Calculated properties

Formula	Case	Functional	Remark	Result
reaction of Sc(OH)F(H2O)–OSc(OH)2(H2O) (model compound for Sc2O3) with HF and the H3O⁺ ion that cleaves the Sc–O linkage in water	3 further explicit waters, etchant at 1 mol/L, its parts already together, a path on which the metal first binds the new group	ωB97M-V/C-PCM//B3LYP-D4	this method missed its lab check; includes the metal's uptake of water; the metal may hold too few waters; forms with a further bridge, which can be much lower, were left out	Gibbs energy of the reactant complex relative to the separated reactants (25 °C) -209.9 kJ/mol; Gibbs energy of the second transition state relative to the separated reactants (Sc-O breaks, 25 °C) -205.9 kJ/mol
aqueous Sc-N scission with H3PO4 as the etching species (Sc(OH)2(H2O)-NHSc(OH)2(H2O) cluster for ScN)	3 further explicit waters, etchant at 1 mol/L, a path on which the metal first binds the new group	LC-ωPBE-D3(BJ)/SMD//B3LYP-D4	this method missed its lab check; includes the metal's uptake of water; the metal may hold too few waters; forms with a further bridge, which can be much lower, were left out	Gibbs energy of the reactant complex relative to the separated reactants (25 °C) -118.2 kJ/mol; Gibbs energy of the intermediate relative to the separated reactants (with the bond whole and a new group other than water on the metal, 25 °C) -154.5 kJ/mol; Gibbs energy of the second transition state relative to the separated reactants (Sc-N breaks and H transfer, 25 °C) -91.5 kJ/mol
aqueous scission of the Si-Si bond in Si(OH)2-Si by water, assisted by NH3, on the edge of a 10-atom silicon cage terminated with H, a cluster model of Si (100)	3 further explicit waters, etchant at 1 mol/L, associative path	ωB97M-V/SMD//B3LYP-D4	this method missed its lab check	Gibbs energy of the reactant complex relative to the separated reactants (25 °C) 9.9 kJ/mol; Gibbs energy of the first transition state relative to the separated reactants (Si-O forms and H transfer, 25 °C) 46.8 kJ/mol; Gibbs energy of the first intermediate relative to the separated reactants (adduct, 25 °C) 33.1 kJ/mol; Gibbs energy of the second transition state relative to the separated reactants (Si-Si breaks, 25 °C) 35.5 kJ/mol; Gibbs energy of the second intermediate relative to the separated reactants (with the bond broken and a new group on the center, 25 °C) 3.8 kJ/mol; Gibbs energy of the third transition state relative to the separated reactants (H transfer, 25 °C) 20.6 kJ/mol
rupture of the Si–N linkage of Si(OH)3–NHSiH3 (a molecular model of silicon nitride) by H3PO4 and H3O⁺ acting together in water	3 further explicit waters, etchant at 1 mol/L, its parts already together, associative path	PBE0-D3(BJ)/SMD//B3LYP-D4	this method missed its lab check	Gibbs energy of the reactant complex relative to the separated reactants (25 °C) 6.9 kJ/mol; Gibbs energy of the first transition state relative to the separated reactants (Si-O forms, 25 °C) 36.7 kJ/mol; Gibbs energy of the intermediate relative to the separated reactants (adduct, 25 °C) 1.3 kJ/mol; Gibbs energy of the second transition state relative to the separated reactants (Si-N breaks, 25 °C) 19.1 kJ/mol; Gibbs energy of the product complex relative to the separated reactants (25 °C) -49.3 kJ/mol
aqueous cleavage of the Si-O bond of Si(OSiH3)2(O⁻)-OSiH3 (a cluster model of SiO2 in an alkali) by F⁻	3 further explicit waters, etchant at 1 mol/L, associative path	ωB97M-V/SMD//B3LYP-D4	this method missed its lab check; continuum solvation is poor at so high a charge	Gibbs energy of the reactant complex relative to the separated reactants (25 °C) 26.1 kJ/mol; Gibbs energy of the first transition state relative to the separated reactants (Si-F forms, 25 °C) 66.5 kJ/mol; Gibbs energy of the intermediate relative to the separated reactants (adduct, 25 °C) 48.7 kJ/mol; Gibbs energy of the product complex relative to the separated reactants (25 °C) 45.6 kJ/mol
NH3-facilitated water attack on cluster-modeled SiGe (GeH(SiH3)(OH)-SiH3) with Ge-Si bond rupture in an aqueous medium	3 further explicit waters, etchant at 1 mol/L, associative path	PBE0-D3(BJ)/SMD//B3LYP-D4	this method missed its lab check	Gibbs energy of the reactant complex relative to the separated reactants (25 °C) 14.7 kJ/mol; Gibbs energy of the first intermediate relative to the separated reactants (adduct, 25 °C) 53.4 kJ/mol; Gibbs energy of the second transition state relative to the separated reactants (Ge-Si breaks, 25 °C) 119.3 kJ/mol; Gibbs energy of the second intermediate relative to the separated reactants (with the bond broken and a new group on the center, 25 °C) 107.8 kJ/mol; Gibbs energy of the third transition state relative to the separated reactants (H transfer, 25 °C) 115.2 kJ/mol; Gibbs energy of the product complex relative to the separated reactants (25 °C) 14.6 kJ/mol
the aqueous cleavage of the Si-Si bond of SiF3-SiH3 (a cluster model of silicon) by acid hydrolysis with H3O⁺	3 further explicit waters, etchant at 1 mol/L, associative path	PBE0-D3(BJ)/SMD//B3LYP-D4	this method missed its lab check; probably too high, as the hydronium must stay beside the bond	Gibbs energy of the reactant complex relative to the separated reactants (25 °C) 39.3 kJ/mol; Gibbs energy of the first transition state relative to the separated reactants (Si-O forms and H transfer, 25 °C) 101.8 kJ/mol; Gibbs energy of the intermediate relative to the separated reactants (adduct, 25 °C) 65.7 kJ/mol; Gibbs energy of the second transition state relative to the separated reactants (Si-Si breaks and H transfer, 25 °C) 167.7 kJ/mol; Gibbs energy of the product complex relative to the separated reactants (25 °C) -47.2 kJ/mol
aqueous cleavage of the Zn-O bond of Zn(OH)(H2O)2-OSn(OH)3 (a cluster model of an oxide of In, Ga, Zn or Sn, such as IGZO or ITO) by HF with H3O⁺	3 further explicit waters, etchant at 1 mol/L, its parts already together, a path on which the metal first binds the new group	r2SCAN-D4/SMD//B3LYP-D4	this method missed its lab check; includes the metal's uptake of water; the metal may hold too few waters; forms with a further bridge, which can be much lower, were left out	Gibbs energy of the reactant complex relative to the separated reactants (25 °C) -158.0 kJ/mol; Gibbs energy of the first transition state relative to the separated reactants (Zn-F forms, 25 °C) -148.0 kJ/mol; Gibbs energy of the first intermediate relative to the separated reactants (with the bond whole and a new group other than water on the metal, 25 °C) -163.9 kJ/mol; Gibbs energy of the second transition state relative to the separated reactants (H transfer, 25 °C) -125.7 kJ/mol; Gibbs energy of the second intermediate relative to the separated reactants (with the bond whole and a new group other than water on the metal, 25 °C) -137.9 kJ/mol; Gibbs energy of the third transition state relative to the separated reactants (Zn-O breaks, 25 °C) -128.5 kJ/mol
NH2O⁻ attack on Si(OH)3-H in water leading to Si–H cleavage	3 further explicit waters, etchant at 1 mol/L, associative path	DLPNO-CCSD(T)/CBS//B3LYP-D4 plus ωB97M-V/SMD solvation	this method missed its lab check	Gibbs energy of the reactant complex relative to the separated reactants (25 °C) -29.1 kJ/mol; Gibbs energy of the first transition state relative to the separated reactants (Si-O forms, 25 °C) 12.0 kJ/mol; Gibbs energy of the first intermediate relative to the separated reactants (adduct, 25 °C) -3.5 kJ/mol; Gibbs energy of the second transition state relative to the separated reactants (Si-H breaks, 25 °C) 46.2 kJ/mol; Gibbs energy of the second intermediate relative to the separated reactants (with the bond broken and a new group on the center, 25 °C) 19.9 kJ/mol; Gibbs energy of the product complex relative to the separated reactants (25 °C) -97.7 kJ/mol
acid hydrolysis of the Si–Ge bond in the SiGe cluster model Si(OH)3-GeH3 by aqueous H3O⁺	3 further explicit waters, etchant at 1 mol/L, associative path	ωB97M-V/SMD//B3LYP-D4	this method missed its lab check; probably too high, as the hydronium must stay beside the bond	Gibbs energy of the reactant complex relative to the separated reactants (25 °C) 30.2 kJ/mol; Gibbs energy of the first transition state relative to the separated reactants (Si-O forms, 25 °C) 80.1 kJ/mol; Gibbs energy of the first intermediate relative to the separated reactants (adduct, 25 °C) 78.7 kJ/mol; Gibbs energy of the second transition state relative to the separated reactants (Si-Ge breaks and H transfer, 25 °C) 124.5 kJ/mol; Gibbs energy of the second intermediate relative to the separated reactants (with the bond broken and a new group on the center, 25 °C) 109.6 kJ/mol; Gibbs energy of the product complex relative to the separated reactants (25 °C) -52.3 kJ/mol
the aqueous oxidation of the Si-Si bond of SiF3-SiH2PH2 (a cluster model of phosphorus-doped silicon) by H2O2	3 further explicit waters, etchant at 1 mol/L, multistep oxidation	ωB97M-V/SMD//B3LYP-D4	this method missed its lab check	Gibbs energy of the reactant complex relative to the separated reactants (25 °C) 23.5 kJ/mol; Gibbs energy of the first transition state relative to the separated reactants (Si-O forms, 25 °C) 37.3 kJ/mol; Gibbs energy of the first intermediate relative to the separated reactants (adduct, 25 °C) 33.9 kJ/mol; Gibbs energy of the second intermediate relative to the separated reactants (adduct, 25 °C) 36.7 kJ/mol; Gibbs energy of the third transition state relative to the separated reactants (Si-O forms, Si-Si breaks, O-O breaks and H transfer, 25 °C) 60.4 kJ/mol; Gibbs energy of the product complex relative to the separated reactants (25 °C) -519.9 kJ/mol
aqueous cleavage of the Si-H bond of SiH-H on an edge of a ten-atom cage cut from silicon and capped with H, as on a (100) face (a cluster model of silicon) by OH⁻ with N(CH3)4⁺	3 further explicit waters, etchant at 1 mol/L, its parts already together, associative path	LC-ωPBE-D3(BJ)/SMD//B3LYP-D4	this method missed its lab check	Gibbs energy of the reactant complex relative to the separated reactants (25 °C) 22.5 kJ/mol; Gibbs energy of the first transition state relative to the separated reactants (Si-O forms, 25 °C) 48.6 kJ/mol; Gibbs energy of the first intermediate relative to the separated reactants (adduct, 25 °C) 29.7 kJ/mol; Gibbs energy of the second transition state relative to the separated reactants (Si-H breaks, 25 °C) 57.4 kJ/mol; Gibbs energy of the second intermediate relative to the separated reactants (with the bond broken and a new group on the center, 25 °C) 50.2 kJ/mol; Gibbs energy of the product complex relative to the separated reactants (25 °C) -52.1 kJ/mol
aqueous cleavage of the Si-O bond of Si(OH)2-O in the ring Si(OH)2O(SiH2O) (a cluster model of strained SiO2) by OH⁻ with N(CH3)4⁺	3 further explicit waters, etchant at 1 mol/L, its parts already together, associative path	LC-ωPBE-D3(BJ)/SMD//B3LYP-D4	this method missed its lab check	Gibbs energy of the reactant complex relative to the separated reactants (25 °C) -31.2 kJ/mol; Gibbs energy of the first transition state relative to the separated reactants (Si-O forms and 2 H transfers, 25 °C) 0.7 kJ/mol; Gibbs energy of the intermediate relative to the separated reactants (adduct, 25 °C) -53.9 kJ/mol; Gibbs energy of the second transition state relative to the separated reactants (Si-O breaks, 25 °C) -45.1 kJ/mol; Gibbs energy of the product complex relative to the separated reactants (25 °C) -123.1 kJ/mol
aqueous cleavage of the Si-O bond of Si(SiH3)3-OH (a cluster model of silicon) by acid hydrolysis with H3O⁺	3 further explicit waters, etchant at 1 mol/L, associative path	PBE0-D3(BJ)/SMD//B3LYP-D4	this method missed its lab check; probably too high, as the hydronium must stay beside the bond	Gibbs energy of the reactant complex relative to the separated reactants (25 °C) 23.6 kJ/mol; Gibbs energy of the intermediate relative to the separated reactants (adduct, 25 °C) 79.3 kJ/mol; Gibbs energy of the product complex relative to the separated reactants (25 °C) 21.1 kJ/mol
Si–Cl bond-breaking reaction in water between HF and the Si(SiH3)3–Cl cluster model of halogen-etched Si	1 further explicit water, etchant at 1 mol/L, associative path	DLPNO-CCSD(T)/CBS//B3LYP-D4 plus ωB97M-V/SMD solvation	this method missed its lab check	Gibbs energy of the reactant complex relative to the separated reactants (25 °C) 33.8 kJ/mol; Gibbs energy of the intermediate relative to the separated reactants (adduct, 25 °C) 57.1 kJ/mol; Gibbs energy of the product complex relative to the separated reactants (25 °C) 36.4 kJ/mol
the aqueous cleavage of the Si-H bond of SiH(GeH3)(OH)-H (a cluster model of SiGe) by water	3 further explicit waters, in pure water, associative path	r2SCAN-D4/SMD//B3LYP-D4	this method missed its lab check	Gibbs energy of the reactant complex relative to the separated reactants (25 °C) 11.6 kJ/mol; Gibbs energy of the first transition state relative to the separated reactants (Si-O forms and 2 H transfers, 25 °C) 71.1 kJ/mol; Gibbs energy of the intermediate relative to the separated reactants (adduct, 25 °C) 72.2 kJ/mol; Gibbs energy of the second transition state relative to the separated reactants (Si-H breaks and H transfer, 25 °C) 79.9 kJ/mol; Gibbs energy of the product complex relative to the separated reactants (25 °C) -73.5 kJ/mol